Relaxed structures from a DFT study of PF adsorbed on Al-terminated NiAl(100)

They can include metastable forms and reference structures, such as a clean host or a free molecule. Learned potentials proposed many of the starting structures, and made any amorphous part.

A slab (Al48FNi36P), relaxed in rev-vdW-DF2 with the first 48 atoms held:
86
Lattice="10.3862 0 0 -3.9947 9.5872 0 0 0 27.5" pbc="T T F"
Al 1.997 0.4 6
Al 5.992 1.198 6
Al -0.399 1.997 6
Al 3.595 2.796 6
Al 7.59 3.595 6
Al 1.198 4.394 6
Al 5.193 5.193 6
Al -1.198 5.992 6
Al 2.796 6.791 6
Al 6.791 7.59 6
Al 0.399 8.389 6
Al 4.394 9.188 6
Ni 0 0 7.44
Ni 3.995 0.799 7.44
Ni 7.989 1.598 7.44
Ni 1.598 2.397 7.44
Ni 5.593 3.196 7.44
Ni -0.799 3.995 7.44
Ni 3.196 4.794 7.44
Ni 7.19 5.593 7.44
Ni 0.799 6.392 7.44
Ni 4.794 7.19 7.44
Ni -1.598 7.989 7.44
Ni 2.397 8.788 7.44
Al 1.997 0.4 8.881
Al 5.992 1.198 8.881
Al -0.399 1.997 8.881
Al 3.595 2.796 8.881
Al 7.59 3.595 8.881
Al 1.198 4.394 8.881
Al 5.193 5.193 8.881
Al -1.198 5.992 8.881
Al 2.796 6.791 8.881
Al 6.791 7.59 8.881
Al 0.399 8.389 8.881
Al 4.394 9.188 8.881
Ni 0 0 10.321
Ni 3.995 0.799 10.321
Ni 7.989 1.598 10.321
Ni 1.598 2.397 10.321
Ni 5.593 3.196 10.321
Ni -0.799 3.995 10.321
Ni 3.196 4.794 10.321
Ni 7.19 5.593 10.321
Ni 0.799 6.392 10.321
Ni 4.794 7.19 10.321
Ni -1.598 7.989 10.321
Ni 2.397 8.788 10.321
Al 6.006 1.168 11.748
Al 3.562 2.797 11.748
Al 7.623 3.594 11.748
Al 5.179 5.224 11.748
Al 1.994 0.409 11.766
Al -0.381 1.994 11.791
Al 1.18 4.397 11.79
Al -1.195 5.983 11.766
Al 2.786 6.807 11.791
Al 6.781 7.589 11.766
Al 0.41 8.39 11.766
Al 4.404 9.172 11.79
Ni 5.593 3.196 13.047
Ni 4.005 0.815 13.197
Ni 7.993 1.596 13.22
Ni 3.192 4.796 13.22
Ni 7.18 5.577 13.198
Ni -1.598 7.989 13.194
Ni 1.592 2.417 13.343
Ni -0.793 3.975 13.344
Ni 0.75 6.424 13.253
Ni 4.773 7.188 13.344
Ni 2.417 8.791 13.343
Ni -3.946 9.555 13.253
Al 2.047 0.384 14.62
Al 5.983 1.245 14.592
Al -0.416 1.948 14.648
Al 3.641 2.806 14.592
Al 7.545 3.585 14.591
Al 1.215 4.444 14.648
Al 5.201 5.148 14.591
Al -1.248 6.008 14.62
Al 2.757 6.756 14.648
Al 6.825 7.55 14.62
Al 0.366 8.429 14.62
Al 4.434 9.222 14.648
P 5.593 3.196 16.068
F 5.592 3.195 17.716

A slab (Al48FNi36P), relaxed in rev-vdW-DF2 with the first 48 atoms held:
86
Lattice="10.3862 0 0 -3.9947 9.5872 0 0 0 27.5" pbc="T T F"
Al 1.997 0.4 6
Al 5.992 1.198 6
Al -0.399 1.997 6
Al 3.595 2.796 6
Al 7.59 3.595 6
Al 1.198 4.394 6
Al 5.193 5.193 6
Al -1.198 5.992 6
Al 2.796 6.791 6
Al 6.791 7.59 6
Al 0.399 8.389 6
Al 4.394 9.188 6
Ni 0 0 7.44
Ni 3.995 0.799 7.44
Ni 7.989 1.598 7.44
Ni 1.598 2.397 7.44
Ni 5.593 3.196 7.44
Ni -0.799 3.995 7.44
Ni 3.196 4.794 7.44
Ni 7.19 5.593 7.44
Ni 0.799 6.392 7.44
Ni 4.794 7.19 7.44
Ni -1.598 7.989 7.44
Ni 2.397 8.788 7.44
Al 1.997 0.4 8.881
Al 5.992 1.198 8.881
Al -0.399 1.997 8.881
Al 3.595 2.796 8.881
Al 7.59 3.595 8.881
Al 1.198 4.394 8.881
Al 5.193 5.193 8.881
Al -1.198 5.992 8.881
Al 2.796 6.791 8.881
Al 6.791 7.59 8.881
Al 0.399 8.389 8.881
Al 4.394 9.188 8.881
Ni 0 0 10.321
Ni 3.995 0.799 10.321
Ni 7.989 1.598 10.321
Ni 1.598 2.397 10.321
Ni 5.593 3.196 10.321
Ni -0.799 3.995 10.321
Ni 3.196 4.794 10.321
Ni 7.19 5.593 10.321
Ni 0.799 6.392 10.321
Ni 4.794 7.19 10.321
Ni -1.598 7.989 10.321
Ni 2.397 8.788 10.321
Al 1.208 4.407 11.748
Al 1.98 0.384 11.777
Al 5.985 1.19 11.77
Al -0.404 1.979 11.755
Al 3.587 2.806 11.765
Al 7.586 3.597 11.754
Al 5.207 5.204 11.771
Al -1.179 6.014 11.769
Al 2.802 6.792 11.775
Al 6.786 7.587 11.794
Al 0.388 8.384 11.79
Al 4.401 9.172 11.784
Ni 3.967 0.814 13.226
Ni 7.992 1.59 13.197
Ni 1.548 2.4 13.204
Ni 5.586 3.205 13.249
Ni -0.786 3.99 13.168
Ni 3.212 4.821 13.248
Ni 7.266 5.574 13.245
Ni 2.395 8.763 13.227
Ni 0.869 6.393 13.294
Ni 4.735 7.18 13.323
Ni -1.633 8.003 13.333
Ni 6.383 9.574 13.33
Al 2.003 0.452 14.634
Al 5.969 1.283 14.596
Al -0.441 2.022 14.622
Al 3.553 2.813 14.599
Al 7.636 3.578 14.601
Al 1.183 4.367 14.575
Al 5.248 5.175 14.59
Al -1.135 5.973 14.611
Al 6.757 7.542 14.636
Al 0.389 8.406 14.641
Al 4.375 9.212 14.653
Al 2.794 6.768 14.796
P 2.334 9.049 16.023
F 2.841 6.033 16.348
